DFT results

When N occupying the oxygen site in a-InGaZnO$_{4}$ (threefold O site in the pristine host, with Ga at 1.89 Å, Zn at 1.95 Å and In at 2.12 Å) is calculated with DFT (r2SCAN) (remark: a learned potential made the glass; not checked against measurements, and a related check on crystals missed; a single hole may be bound too weakly; one site in one model), the transition level below conduction band (0/-1) is 0.58 eV and the transition level above valence band (0/-1) is 0.71 eV.
When N on O's site in amorphous In-Ga-Zn oxide (In:Ga:Zn = 1:3:2) (at an O site originally bonded to Ga at 1.87 Å, Ga at 1.87 Å, Ga at 1.88 Å) is calculated with hybrid DFT (HSE06) (remark: a learned potential made the glass; not checked against measurements, and a related check on crystals missed; the RPA puts such levels lower in energy; one site in one model), the transition level below conduction band (+1/-1) is 1.43 eV.
We ran DFT (r2SCAN) on H at an interstitial site in amorphous In-Ga-Zn oxide (In:Ga:Zn = 4:2:3 at. ratio) (structure 5, 168 atoms per cell) (remark: a learned potential made the glass; not checked against measurements; the RPA puts such levels lower in energy) and found that its transition level below conduction band (+1/-1, between each charge's most stable site, counting only the hydride at -1) is -1.28 eV.
When N on O's site in amorphous In-Ga-Zn oxide (In:Ga:Zn = 1:4:1) (at an O site originally bonded to Zn at 1.96 Å, Zn at 1.98 Å, Ga at 2.02 Å, In at 2.17 Å) is calculated with DFT (r2SCAN) (remark: a learned potential made the glass; not checked against measurements, and a related check on crystals missed; the RPA puts such levels lower in energy; one site in one model; includes a lasting rearrangement of the glass), the transition level below conduction band (+1/-1) is 0.75 eV.
When N on O's site in amorphous Ga-Zn oxide (Ga:Zn = 5:1) (at an O site originally bonded to Ga at 1.80 Å, Ga at 1.83 Å, Zn at 2.03 Å) is calculated with HISS (remark: a learned potential made the glass; not checked against measurements, and a related check on crystals missed; one site in one model), the transition level below conduction band (+1/-1) is 1.86 eV and the transition level above valence band (+1/-1) is 2.59 eV.
We ran HISS on H_i defect in amorphous In-Zn oxide, cation ratio In:Zn = 1:1 (structure 7, 162 atoms per cell) (remark: a learned potential made the glass; not checked against measurements) and found that its transition level below conduction band (+1/-1, between each charge's most stable site, counting only the hydride at -1) is -0.80 eV and its transition level below conduction band (+1/-1, between each charge's most stable site) is -0.68 eV.
We ran hybrid DFT (HSE06) on N on O's site in amorphous In-Ga-Zn oxide (In:Ga:Zn = 5:1:6) (at an O site originally bonded to In at 1.99 Å, In at 2.19 Å, In at 2.20 Å, In at 2.24 Å) (remark: a learned potential made the glass; not checked against measurements, and a related check on crystals missed; the RPA puts such levels lower in energy; one site in one model) and found that its transition level below conduction band (+1/-1) is 0.99 eV.
When an O vacancy holding one H in amorphous Ga-Zn oxide (Ga:Zn = 1:5) (mean over sites) is calculated with hybrid DFT (HSE06) (remark: a learned potential made the glass; not checked against measurements; the RPA puts such levels lower in energy; some of its traps are shallow in r2SCAN, and may ionise in a larger cell), the transition level below conduction band (+1/-1) is -0.56 eV and the transition level below conduction band (+1/-1, after any downhill hop at each charge) is -0.63 eV.
We ran HISS on fluorine substituting for oxygen in amorphous gallium zinc oxide with Ga:Zn = 2:1 (O site, d(Ga–O) = 1.84, 1.86, 1.87 Å in the defect-free cell) (remark: a learned potential made the glass; not checked against measurements; one site in one model; the ion has left its site, so it's more like an interstitial near a neutral vacancy) and found that its transition level below conduction band (+1/-1) is 0.22 eV.
We ran hybrid DFT (HSE06) on a single N-for-O substitution in an amorphous oxide with cation composition In:Ga:Zn = 4:1:1 (O site, d(In–O) = 2.07, 2.10, 2.23 Å in the defect-free cell) (remark: a learned potential made the glass; not checked against measurements, and a related check on crystals missed; the RPA puts such levels lower in energy; one site in one model) and found that its transition level below conduction band (+1/-1) is 0.05 eV.
When molecular O$_{2}$ at an interstitial site in a-Ga$_{2}$O$_{3}$ (void-adjacent site where it sits as triplet O$_{2}$ in charge state 0, neither O bonded to a metal) is calculated with HISS (remark: a learned potential made the glass; not checked against measurements, and a related check on crystals missed; one site in one model), the transition level below conduction band (0/-2) is 1.70 eV, the transition level below conduction band (0/-1) is 1.94 eV and the transition level below conduction band (-1/-2) is 1.46 eV.
When H at an interstitial site in amorphous In-Ga-Zn oxide (In:Ga:Zn = 2:3:1 at. ratio) (structure 6, 174 atoms per cell) is calculated with hybrid DFT (HSE06) (remark: a learned potential made the glass; not checked against measurements; the RPA puts such levels lower in energy), the transition level below conduction band (+1/-1, between each charge's most stable site, counting only the hydride at -1) is -0.68 eV and the transition level below conduction band (+1/-1, between each charge's most stable site) is -0.21 eV.